Computed values

[hybrid DFT (HSE06)] ordered Cd0.25Zn0.75O in P-4m2: lowest optical-branch frequency at the BZ center (negative for an imaginary mode) = 72.44 cm-1
[hybrid DFT (HSE06)] Ga5AlAs2Sb4 in P3m1 (remark: doubtful: the gap is so narrow that the bands may be inverted): mh* (harmonic average over directions) = 0.089 m_e
[r2SCAN+SOC] TaTiGe2Si2 in Amm2: electronic DOS in a window of about ±0.2 eV centered on the Fermi energy = 0.479 states/eV per atom
[DFT-PBEsol] MgZn3S3Te in Pmn21: polycrystalline transverse sound velocity = 2.449 km/s, ΘD (elastic) = 291.5 K